First-principles data

| crystal | space group | system | experiment | functional | computed energy band gap [eV] |
|---|---|---|---|---|---|
| Sc3InN4 | P4/mmm | - | - | GW (G0W0 from PBE) | 1.2 |
| cubic Y3AlN4 | P-43m, #215 | - | - | HSE06 | 1.7 |
| hexagonal Mo5Si3 | - | -3% uniaxial strain along [0001], other dimensions held | unstrained Mo5Si3 (I4/mcm): band gap = 0 eV (metallic, no gap) | PBE | 0.0 |
| cubic NiSe | Fm-3m, #225 | +1% biaxial strain in the (001) plane | - | PBE | 0.0 |